formula, symmetry, system, functional, remark, result
Ru2CuAl3, #65, -, LDA, doubtful: it includes the strain energy of another functional's geometry, enthalpy of formation -0.6 eV/atom
BiTe2, #12, "2D slab, 3 layers", optB86b-vdW, -, valence band maximum below the vacuum level 4.6 eV
Cd3Hg2SeTe4, #8, -, PBEsol, -, atomic volume 33 Å³ per atom
antiperovskite Sr3SnO, -, -, r²SCAN, -, B0 49 GPa
(100) Ta2WMo8 surface, #12, 15.5 Å film, PET-OMat-S (machine-learned potential), -, γ_surf 3.1 J/m²
ZrRuAl, #157, "Sn on the Al site, 1 in 9", MS-PBEl, -, mean density of states in a window of roughly ±0.4 eV centred on EF 0.652 states/eV per atom
BaAg2Zn2, #139, -, PBEsol, -, enthalpy of formation -0.2 eV/atom
Sr2IrRhO8, #5, -, PBEsol+DMFT, -, maximum long-time d-shell magnetic moment in the paramagnetic phase 0.208 Bohr magnetons; maximum short-time (τ = 0) d-shell moment 1.381 Bohr magnetons; mass enhancement m*/m 1.060
Nb2W2CN3, P3m1, "Bi substituting for W (site 1 of 4), 8.33% Bi", PBEsol, -, mean density of states in a window of roughly ±0.4 eV centred on EF 0.280 states/eV per atom
Cd4Zn3S6Se, #160, -, r²SCAN, -, theoretical largest gap near EF 1.201 eV; theoretical HOMO-LUMO gap 1.201 eV
Rb2CuAuCl6, I4/mmm, -, r²SCAN, -, atomic volume 27 Å³ per atom
Au4Cu, #139, -, EAM (force field), -, lowest optical phonon frequency at Γ (imaginary shown as negative) 50.19 cm^-1
YZnGa2, #123, "La on the Y site, 1 in 8", PBEsol, -, mean density of states in a window of roughly ±0.4 eV centred on EF 0.369 states/eV per atom
AuAg2, I4/mmm, "neutral Ag-on-Au antisite, 27-atom cell", PBEsol, -, mean density of states in a window of roughly ±0.4 eV centred on EF 0.270 states/eV per atom
Na4CuAgCl6, #65, -, PBEsol, -, B0 31 GPa
(010) strontium orthogermanate surface, #70, 13.0 Å film, HSE06, -, γ_surf 1.0 J/m²
BaFe2Si2, I4/mmm, "(101) surface, 3.8 Å film", HISS, -, net magnetic moment μ 0.8 μB/atom
δ-Pd2Al3, P-3m1, "V substituting for Al (6-fold site), 1 in 18", r²SCAN, doubtful, total spin moment per cell 2.484 Bohr magnetons
zirconium titanate, -, "(110) surface slab, about 7 Å thick ({100} on the underlying tetragonal axes)", HSEsol, -, "theoretical direct gap Eg,dir 4.258 eV"
MnCo4Ga5, #123, -, PBEsol, -, elastic tensor component C13 157.4 GPa; elastic tensor component C33 204.5 GPa; elastic tensor component C44 120.6 GPa; largest local spin magnetic moment μ_spin 2.378 Bohr magnetons; Voigt-Reuss-Hill Poisson ratio ν_VRH 0.306; longitudinal sound velocity vl (polycrystalline) 5.651 km s⁻¹
CoGe2, C2/m, "(100) surface, 7.2 Å film", PBEsol, -, mean density of states in a window of roughly ±0.2 eV centred on EF 0.570 states/eV per atom
Sn3Ge3Se4Te2, #8, -, PBEsol, -, G_VRH 24.79 GPa; Hill-averaged Young's modulus 61.80 GPa; Voigt-Reuss-Hill Poisson ratio ν_VRH 0.246
(110) FeCo5Al4 surface, #123, 4.0 Å film, r²SCAN, doubtful, γ_surf 2.4 J/m²
Hf2CSb, #194, "neutral missing Hf atom, 32-atom cell, from the pure elements", HSE06, doubtful: it includes the strain energy of another functional's geometry, energy of formation 3.9 eV